Computed values

DFT (PBEsol) run on Co₆BSnPb (P4/nmm) finished: enthalpy of formation = 0.03 eV/atom
SevenNet-0 (machine-learned potential) run on NaLi₂InF₆ (R3) finished: frequency of the lowest Γ-point optical mode (negative values denote imaginary frequencies) = 83.54 cm^-1
PET-OMAD-S (machine-learned potential) run on Hf3TaBi2As2 (P3m1) finished: G_Hill = 50.78 GPa, Young's modulus (Voigt–Reuss–Hill average) = 132.6 GPa, C11 = 149.9 GPa, C12 = 85.66 GPa, C13 = 97.60 GPa, C33 = 165.9 GPa
r2SCAN meta-GGA run on Zn₂MoO₄ (C2/c), +2.4% [010] uniaxial strain, lateral dimensions fixed finished: mean nearest-neighbour distance = 1.867 Å, minimum distance from Mo to its nearest neighbors = 1.774 Å, distance from Mo to its farthest first-shell neighbor = 1.883 Å
rev-vdW-DF2 run on GaAlS3 (Cmc21), -2.25% biaxial strain in the (010) plane finished: E_strained − E_unstrained = 11.94 meV atom⁻¹, average in-plane stress (σ_xx + σ_yy)/2 (tensile > 0) = -4.327 GPa
MACE-MPA-0 (machine-learned potential) run on AgCu₃Se₂ (C2/m) finished: cell volume per atom = 18.0 Å³ per atom
DFT (PBEsol) run on Mn₂CuPd₆ (Fmmm) finished: electronic density of states near the Fermi level (within about 0.2 eV) = 0.700 states/eV per atom, spin polarisation near the Fermi level = 23.49 %, highest spin moment of any atom = 3.709 μB
DFT-LDA run on LiPS (P2₁/m) finished: calculated E_gap = 0.00 eV